OH-terminated amorphous SiO2 (4.1 OH nm⁻²), surface O atom (bonded to Si, and to Si of the adsorbate; 0.4 Å below the adsorbate-free surface's top heavy atom) beside the adsorbed product of the step O-Si(nPr)Cl2* + H2O → O-Si(nPr)Cl(OH)* + HCl (earlier: Si(nPr)Cl3 binds at O-H and loses Cl as HCl), adsorbed at a surface density of 0.69 × 10¹⁴ per cm²
functional: HSE06 ΔSCF on r2SCAN+rVV10 geometries
remark: its lab check passed, but had no case like this; one small patch, and a learned potential made the glass; the surface is metastable, as it has a lower form; the product may have lower forms
EB(O 1s) (adsorbate-free surface E_vac = 0, calibrated to one experimental line): 538.05 eV
O 1s BE shift from the substrate signal: -0.12 eV

hydroxylated monoclinic HfO2(-111), with 2.3 terminal OH and 2.3 bridging OH per nm², surface O atom (bonded to H and 2 Hf, and to Mo of the adsorbate; donating an H bond to O; 0.5 Å below the adsorbate-free surface's top heavy atom) beside the adsorbed product of the step Mo(CO)6 → Mo(CO)5* + CO, coverage 0.76 per nm²
functional: HSE06 ΔSCF on r2SCAN+rVV10 geometries
remark: its lab check passed, but had no case like this; the product may have lower forms
EB(O 1s) (adsorbate-free surface E_vac = 0, calibrated to one experimental line): 536.50 eV
O 1s BE shift from the substrate signal: 1.31 eV

(0001)-oriented α-Al2O3 with its surface hydroxylated to 15.3 bridging OH per nm², O atom (in C2H6AlO3; bonded to C and O; accepting an H bond from O) of the adsorbed product of the step O-AlMe2* + O3 → O-AlMe(CH2-OOOH)* (earlier: AlMe3 monomer binds at O-H and loses Me as CH4), adsorbed at a surface density of 0.73 × 10¹⁴ per cm²
functional: r2SCAN ΔSCF on r2SCAN+rVV10 geometries
remark: its lab check passed, but had no case like this; the product may have lower forms; less sure, as electrons probably drifted into a level that the hole pulls down
EB(O 1s) (adsorbate-free surface E_vac = 0, calibrated to one experimental line): 537.48 eV
O 1s BE shift from the substrate signal: 3.24 eV
relaxation contribution to the O 1s chemical shift with respect to the substrate peak: 0.04 eV

bare monoclinic ZrO2(-111), surface O atom (bonded to H and 2 Zr; 0.1 Å above the adsorbate-free surface's top heavy atom) beside reacted HF (split into F (on Zr) and H (on O)), coverage 0.75 per nm²
functional: PBEsol ΔSCF on r2SCAN+rVV10 geometries
remark: its lab check passed, but had no case like this; other products may be lower
EB(O 1s) (adsorbate-free surface E_vac = 0, calibrated to one experimental line): 536.94 eV
O 1s BE shift from the substrate signal: 1.60 eV

unpassivated silicon (100) in the p(2×2) tilted-dimer structure, O atom (bonded to C) of intact adsorbed COS, adsorbed at a surface density of 0.85 × 10¹⁴ per cm²
functional: r2SCAN ΔSCF on r2SCAN+rVV10 geometries
remark: its lab check passed, but had no case like this; partly dissociated, with a bond stretched by over 18%; less sure, as electrons probably drifted into a level that the hole pulls down
EB(O 1s) (adsorbate-free surface E_vac = 0, calibrated to one experimental line): 536.26 eV

0.5 ML O(3-fold hollow)/Mo(110)-(2×1), surface O atom (bonded to 3 Mo, and to Zr of the adsorbate; 0.1 Å above the adsorbate-free surface's top heavy atom; one of 2 alike) beside reacted ZrCp(NMe2)3 (split into C9H17N2Zr (on Mo and O) and C2H6N (on Mo)), adsorbed at a surface density of 0.89 × 10¹⁴ per cm²
functional: RPBE ΔSCF on r2SCAN+rVV10 geometries
remark: its lab check passed, but had no case like this; other products may be lower
binding energy Eb of the oxygen 1s level with respect to the Fermi energy after calibration to one experimental line: 530.74 eV

clean Cu(100) surface, O atom (bonded to 4 Cu of the surface) of reacted O3 (split into O (on Cu) and O2 (on Cu)), adsorbed at a surface density of 0.99 × 10¹⁴ per cm²
functional: PBEsol ΔSCF on r2SCAN+rVV10 geometries
remark: other products may be lower
binding energy Eb of the oxygen 1s level with respect to the Fermi energy after calibration to one experimental line: 529.35 eV

pristine Cu2O(111)
functional: r2SCAN ΔSCF on r2SCAN+rVV10 geometries
remark: its lab check passed, but had no case like this; another termination may be more stable; the surface is metastable, as it has a lower form
O 1s binding energy (interior line, about 4 Å deep, referenced to the vacuum level, calibrated to one measured line): 535.73 eV

gaseous tetrakis(isocyanato)silane (Si(NCO)4), O atom (bonded to C; one of 4 alike), free molecule
functional: RPBE ΔSCF on r2SCAN+rVV10 geometries
oxygen 1s ionisation energy referred to the vacuum level and calibrated against one measured line: 539.94 eV
ΔBE(O 1s) vs. gas-phase H2O (reference O bonded to 2 H): 0.04 eV

bare amorphous InGaZnO4, surface O atom (bonded to O, Zn and In; 2.6 Å below the adsorbate-free surface's top heavy atom) beside reacted F2 (split into F (on Ga and Zn) and F (on Zn)), coverage 0.86 per nm²
functional: r2SCAN ΔSCF on r2SCAN+rVV10 geometries
remark: its lab check passed, but had no case like this; one small patch, and a learned potential made the glass; other products may be lower
EB(O 1s) (adsorbate-free surface E_vac = 0, calibrated to one experimental line): 538.13 eV
O 1s BE shift from the substrate signal: 2.10 eV
initial-state term of ΔEB(O 1s) relative to the substrate line: 2.05 eV
relaxation contribution to the O 1s chemical shift with respect to the substrate peak: 0.05 eV

m-phase HfO2(010) film between TiN(001) contacts with 7.5 added oxygen atoms per square nanometer, O atom (bonded to 2 Ti at 1.76 to 2.13 Å and 1 Hf at 2.09 Å; 3.1 Å from the defect's centre; 2.0 Å into the monoclinic HfO2(010) from the electrode's outer plane) at Si on Hf's site (3.4 Å into the monoclinic HfO2(010) from the electrode's outer plane) in a stack
functional: PBEsol ΔSCF on r2SCAN geometries
remark: atoms' shifts narrowly missed their lab check; one small model of the interface; the oxide's binding energies are probably too high
binding energy of the oxygen 1s core level from the Fermi energy, calibrated using one experimental line: 529.98 eV

bare TiN(100), O atom (bonded to H and S, and to Ti of the surface) of intact adsorbed MeSO3H, coverage 0.86 per nm²
functional: PBEsol ΔSCF on r2SCAN+rVV10 geometries
remark: its lab check passed, but had no case like this; at best metastable, as a reacted form is lower
binding energy Eb of the oxygen 1s level with respect to the Fermi energy after calibration to one experimental line: 534.88 eV